When GdIn17As6Se36 [#1] is calculated with r2SCAN+rVV10, the shear modulus is 10 GPa and the Young's modulus is 26 GPa.
We ran DFT-r2SCAN on CaSc8SiS10 [#2] and found that its shear modulus is 51 GPa and its Young's modulus is 124 GPa.
When Na2Li3Fe5O10 [#33] is calculated with r2SCAN+U+rVV10, the shear modulus is 34 GPa and the Young's modulus is 90 GPa.
We ran DFT-r2SCAN on NiPd4 [I4/mmm] and found that its shear modulus is 67 GPa and its Young's modulus is 179 GPa.
We ran DFT-r2SCAN on Y8Rh3Pd21 [P4mm] and found that its shear modulus is 61 GPa and its Young's modulus is 161 GPa.
When MgZnAlO2(BO3) [#55] is calculated with DFT-PBEsol, the shear modulus is 84 GPa and the Young's modulus is 218 GPa.
When Tl2Pb2Te3 [R-3m] is calculated with r2SCAN+rVV10, the shear modulus is 19 GPa and the Young's modulus is 49 GPa.
When hexagonal PtSn is calculated with DFT-r2SCAN, the shear modulus is 49 GPa and the Young's modulus is 133 GPa.
When LaNiIr [#74] is calculated with DFT-r2SCAN, the shear modulus is 42 GPa and the Young's modulus is 116 GPa.
When TlSbO2 [C2/c] is calculated with DFT-r2SCAN, the shear modulus is 14 GPa and the Young's modulus is 33 GPa.
When Li3NiFeSc3O8 [#5] is calculated with r2SCAN+U, the shear modulus is 90 GPa and the Young's modulus is 224 GPa.
Experiment gives TiO2 (phase not stated) a shear modulus of 112 GPa (298 K, isotropic average from single-crystal elastic constants). Experiment gives TiO2 (tetragonal) a Young's modulus of 280 GPa. We ran DFT-r2SCAN on TiO2 [I4/m] and found that its shear modulus is 60 GPa and its Young's modulus is 157 GPa.
We ran DFT-r2SCAN on Rb2In3Re5O20 [#15] and found that its shear modulus is 5 GPa and its Young's modulus is 14 GPa.
We ran DFT-r2SCAN on orthorhombic SiS2 [Ibam] and found that its shear modulus is 6 GPa and its Young's modulus is 16 GPa.
When hafnium pyroarsenate [#14] is calculated with DFT-r2SCAN, the shear modulus is 28 GPa and the Young's modulus is 57 GPa.
We ran DFT-r2SCAN on Fe7Be6Al [#123] and found that its shear modulus is 86 GPa and its Young's modulus is 217 GPa.
We ran DFT-r2SCAN on Bi11Sc12SbO36 [#1] and found that its shear modulus is 61 GPa and its Young's modulus is 150 GPa.
We ran DFT-r2SCAN on Ti3Ta2V4C6 [C2/m] and found that its shear modulus is 152 GPa and its Young's modulus is 377 GPa.
When GdCu18In9Ga8O36 [#164] is calculated with DFT-r2SCAN, the shear modulus is 45 GPa and the Young's modulus is 123 GPa.
When Ba9Pd6O2 [#148] is calculated with DFT-r2SCAN, the shear modulus is 12 GPa and the Young's modulus is 31 GPa.
We ran DFT-r2SCAN on ScHfZrFe5Co [P-3m1] and found that its shear modulus is 82 GPa and its Young's modulus is 206 GPa.
When LuAcS3 [Pnma] is calculated with r2SCAN+rVV10, the shear modulus is 36 GPa and the Young's modulus is 93 GPa.
We ran r2SCAN+rVV10 on Co4Ga3Sn [#229] and found that its shear modulus is 83 GPa and its Young's modulus is 216 GPa.
When nickel tellurite [#148] is calculated with r2SCAN+U, the shear modulus is 20 GPa and the Young's modulus is 49 GPa.